DFT results

Within r2SCAN meta-GGA, Hf_In–Mg_In in bixbyite In2O3 (charge 0, on the In site with 6 O at 2.13 to 2.23 Å and the In site with 6 O at 2.18 Å) (remark: such values missed their lab check, which had only other elements) is found to have an initial-state In 3d BE shift vs. pristine bulk (one atom, 2.9 Å from defect center) of 0.00 eV, an initial-state In 3d BE shift vs. pristine bulk (one atom, 4.3 Å from defect center) of -0.15 eV, an initial-state In 3d BE shift vs. pristine bulk (one atom, 4.4 Å from defect center) of -0.15 eV and an initial-state In 3d BE shift vs. pristine bulk (one atom, 4.9 Å from defect center) of -0.17 eV.